Simulation summary

| formula | system | method | remark | C_Q(¹⁷O) [MHz] |
|---|---|---|---|---|
| InGaZnO4 (amorphous, low density, 5.24 g/cm³) | O atom (bonded to 1 In and 2 Ga; 3.47 Å from the defect) at an O vacancy holding one H (charge -1; as H on metal; the missing O was bonded to 2 In and 1 Zn; nearest metals In at 1.6 Å, In at 1.8 Å, Zn at 2.2 Å, Zn at 2.6 Å and In at 3.4 Å) | LAK on r2SCAN geometries | such values missed their lab check; a learned potential made the glass; metals trap two of the electrons, and in HSE06 such forms are almost never as stable as charge +1 | 4.20 |